compound & symmetry & system & theory & remark & result \\
\hline
beta-Ga2O3 & C2/m & Re on Ga's site, in its lowest form at each charge & hybrid DFT (HSE06) & the supercell may bias an open shell's anisotropy; not checked against measurements & sensitivity of the defect formation energy to biaxial tensile strain in the (001) plane, charge state +1, electron chemical potential at the VBM -79 meV/%; formation energy strain slope, uniaxial tension ∥ [100], q = +1, E$_F$ − E$_{VBM}$ = 0 -9 meV/% \\
beta-Si$_3$N$_4$ & - & $\mathrm{Si_{i}}$, lowest-energy structure taken separately for each charge & hybrid DFT (HSE06) & the supercell may bias an open shell's anisotropy; not checked against measurements & sensitivity of the defect formation energy to biaxial tensile strain in the (001) plane, charge state +1, electron chemical potential at the VBM -197 meV/%; formation energy strain slope, uniaxial tension ∥ [100], q = +1, E$_F$ − E$_{VBM}$ = 0 -57 meV/% \\
monoclinic ZrO$_2$ & #14 & $\mathrm{Ti_{Zr}}$, lowest-energy structure taken separately for each charge & hybrid DFT (HSE06) & the supercell may bias an open shell's anisotropy; not checked against measurements & sensitivity of the defect formation energy to biaxial tensile strain in the (001) plane, charge state -1, electron chemical potential at the VBM 5 meV/%; formation energy strain slope, uniaxial tension ∥ [100], q = -1, E$_F$ − E$_{VBM}$ = 0 -26 meV/% \\
InGaZnO4 & P2/m & interstitial N, with its cations ordered, in its lowest form at each charge & DFT (r2SCAN) & the supercell may bias an open shell's anisotropy; not checked against measurements & biaxial strain coefficient of the formation energy, (001) plane, tensile strain positive, charge state q = 0 -26 meV/%; formation energy change per unit tensile strain under [100] uniaxial stress, defect charge 0 -28 meV/% \\
alpha-quartz SiO$_2$ & #154 & $\mathrm{B_{Si}}$–$\mathrm{C_{Si}}$ center, lowest-energy structure taken separately for each charge & DFT (r2SCAN) & the supercell may bias an open shell's anisotropy; not checked against measurements & biaxial strain coefficient of the formation energy, (001) plane, tensile strain positive, charge state q = 0 70 meV/%; strain derivative of the defect formation energy for uniaxial stress along [100] (tensile strain positive), charge state 0, minimum over defect orientations 2 meV/%; strain derivative of the defect formation energy for uniaxial stress along [100] (tensile strain positive), charge state 0, maximum over defect orientations 69 meV/% \\
HfO$_2$ & #29 & $\mathrm{N_{O}}$–$\mathrm{V_{O}}$ center, lowest-energy structure taken separately for each charge & hybrid DFT (HSE06) & the supercell may bias an open shell's anisotropy; not checked against measurements & biaxial strain coefficient of the formation energy, (001) plane, tensile strain positive, charge state q = 0 37 meV/%; formation energy change per unit tensile strain under [100] uniaxial stress, defect charge 0 18 meV/% \\
tetragonal GeO$_2$ & - & $\mathrm{Y_{Ge}}$, lowest-energy structure taken separately for each charge & DD-r2SCAN & the supercell may bias an open shell's anisotropy; not checked against measurements & biaxial strain coefficient of the formation energy, (001) plane, tensile strain positive, charge state q = 0 -291 meV/%; formation energy change per unit tensile strain under [100] uniaxial stress, defect charge 0 -76 meV/% \\
cubic Y2O3 & Ia-3 & Cu on Y's site, in its lowest form at each charge & DFT (r2SCAN) & the supercell may bias an open shell's anisotropy; not checked against measurements & biaxial strain coefficient of the formation energy, (001) plane, tensile strain positive, charge state q = 0 113 meV/%; strain derivative of the defect formation energy for uniaxial stress along [110] (tensile strain positive), charge state 0, minimum over defect orientations 32 meV/%; strain derivative of the defect formation energy for uniaxial stress along [110] (tensile strain positive), charge state 0, maximum over defect orientations 59 meV/% \\
HfZrO$_4$ & #7 & $\mathrm{N_{O}}$–$\mathrm{Si_{Hf}}$ center, ordered phase of the alloy, minimum-energy defect configuration at each q & DFT (r2SCAN) & the supercell may bias an open shell's anisotropy; not checked against measurements & sensitivity of the defect formation energy to biaxial tensile strain in the (001) plane, charge state +2, electron chemical potential at the VBM -80 meV/%; formation energy strain slope, uniaxial tension ∥ [100], q = +2, E$_F$ − E$_{VBM}$ = 0 -106 meV/% \\
alpha-Al2O3 & R-3c & Ag on Al's site, in its lowest form at each charge & DD-r2SCAN & the supercell may bias an open shell's anisotropy; not checked against measurements & biaxial strain coefficient of the formation energy, (001) plane, tensile strain positive, charge state q = 0 -251 meV/%; formation energy change per unit tensile strain under [100] uniaxial stress, defect charge 0 -89 meV/% \\
periclase (MgO) & - & $\mathrm{B_{Mg}}$–$\mathrm{B_{Mg}}$ center, lowest-energy structure taken separately for each charge & DFT (r2SCAN) & the supercell may bias an open shell's anisotropy; not checked against measurements & min. slope of formation energy vs. (001) biaxial tensile strain across orientational variants of the defect, q = -1, E$_F$ = VBM -255 meV/%; max. slope of formation energy vs. (001) biaxial tensile strain across orientational variants of the defect, q = -1, E$_F$ = VBM 56 meV/%; strain derivative of the defect formation energy for uniaxial stress along [110] (tensile strain positive), charge state -1, E$_F$ at the VBM, minimum over defect orientations -123 meV/%; upper limit over orientations of the formation energy vs. tensile strain slope, uniaxial stress along [110], charge -1, Fermi energy at the valence band edge 118 meV/% \\
Si$_2$N$_2$O & #36 & $\mathrm{Cr_{Si}}$, lowest-energy structure taken separately for each charge & hybrid DFT (HSE06) & the supercell may bias an open shell's anisotropy; not checked against measurements & sensitivity of the defect formation energy to biaxial tensile strain in the (001) plane, charge state -2, electron chemical potential at the VBM -264 meV/%; formation energy strain slope, uniaxial tension ∥ [100], q = -2, E$_F$ − E$_{VBM}$ = 0 -137 meV/% \\
cubic In$_2$O$_3$ & - & $\mathrm{N_{O}}$–$\mathrm{N_{O}}$ center, lowest-energy structure taken separately for each charge & DFT (r2SCAN) & the supercell may bias an open shell's anisotropy; not checked against measurements & min. slope of formation energy vs. (001) biaxial tensile strain across orientational variants of the defect, q = +2, E$_F$ = VBM -143 meV/%; max. slope of formation energy vs. (001) biaxial tensile strain across orientational variants of the defect, q = +2, E$_F$ = VBM 22 meV/%; strain derivative of the defect formation energy for uniaxial stress along [110] (tensile strain positive), charge state +2, E$_F$ at the VBM, minimum over defect orientations -49 meV/%; upper limit over orientations of the formation energy vs. tensile strain slope, uniaxial stress along [110], charge +2, Fermi energy at the valence band edge 37 meV/% \\
rutile SnO$_2$ & - & $\mathrm{Mn_{Sn}}$, lowest-energy structure taken separately for each charge & DD-r2SCAN & the supercell may bias an open shell's anisotropy; not checked against measurements & sensitivity of the defect formation energy to biaxial tensile strain in the (001) plane, charge state +1, electron chemical potential at the VBM 110 meV/%; formation energy strain slope, uniaxial tension ∥ [100], q = +1, E$_F$ − E$_{VBM}$ = 0 22 meV/% \\